Simulation summary

Crystal & Symmetry & Case & Theory & Result \\
\hline
Pt2NiCu5 & R3m & (11-20) surface, 3.9 Å film & r2SCAN & N(E) within ~0.2 eV of E$_F$ 0.471 states/eV per atom; degree of spin polarisation around E$_F$ -25.44 %; highest spin magnetic moment among all atomic sites 1.014 Bohr magnetons \\
ZnCd$_5$Mg$_2$S$_8$ & Cm & neutral point defect H$_{\mathrm{i}}$, 32-atom cell & HSE06 & calculated largest energy gap near the Fermi level 2.413 eV; calculated E$_{gap}$ (HOMO-LUMO) 0.000 eV \\
RhNb(010) slab & P2$_1$/m & 11.4 Å film & LDA & electron work function 4.81 eV \\
InZnCa & Pnma & - & r2SCAN & lattice parameter a 7.447 Å; lattice parameter b 4.680 Å; lattice parameter c 8.137 Å \\
Al$_4$InP$_5$ & I$\bar{4}$ & - & HSE06 & ΔE$_f$ -0.65 eV per atom \\
MoTaSi & Ima2 & - & PET-OMat-S (machine-learned potential) & cell volume per atom 15.4 Å3/atom \\
AlZnBa$_2$(11$\bar{2}$0) slab & R3m & 8.9 Å film & r2SCAN & average nearest-neighbor distance 2.959 Å; film thickness measured between the outermost atomic centers 7.061 Å; minimum interatomic distance 2.469 Å \\
Cd$_2$Pb$_4$Se$_5$Te(10$\bar{1}$0) slab & P$\bar{3}$m1 & 3.7 Å film & TASK & ionization energy 4.97 eV \\